First-principles data

[PET-MAD-S 1.6 (machine-learned potential)] TiMoN [I4₁md, No. 109], +2.4% strain along [100], no Poisson relaxation: total energy per atom referenced to zero strain = 9.322 meV/atom, stress along the uniaxial loading direction (positive for tension) = 10.08 GPa
[HSE06@PBE] Sn₂SSe₃ [P3m1, No. 156], under biaxial strain of +1% in the (0001) plane: theoretical min. direct gap = 1.433 eV